Simulation summary

TaSbO5 (C2/m) by DFT (PBE) (remark: without LO-TO splitting) -> top optical phonon 941 cm⁻¹
AlSb, +3% biaxial strain parallel to (111) by DFT (PBE) -> hole mass (harmonic mean over directions) 0.146 m_e, energy relative to the unstrained cell 17.66 meV/atom, mean in-plane stress, positive in tension 2.981 GPa [expt.: unstrained AlSb (F-43m): hole mass = 0.4 m_e]